First-principles data

* HfIn$_{2}$Cl$_{2}$Br$_{4}$ [C2/m, #12]: rev-vdW-DF2 hole mass (harmonic mean over directions) 0.636 m_e
* Ba4YLu3O10 [C2]: r2SCAN+D3(BJ)-ATM (remark: doubtful) hole mass (harmonic mean over directions) 0.964 m_e
* CaRbCsCl$_{2}$Br$_{2}$ [I4mm, #107]: LDA (remark: doubtful) hole mass (harmonic mean over directions) 2.163 m_e
* ordered Cs$_{0.5}$Na$_{0.5}$YSe$_{2}$ [P-6m2, #187]: GGA-PBEsol hole mass (harmonic mean over directions) 0.605 m_e, shear modulus (Hill average) 21.15 GPa, Young's modulus (Hill average) 53.93 GPa, elastic constant C11 75.44 GPa, elastic constant C12 24.04 GPa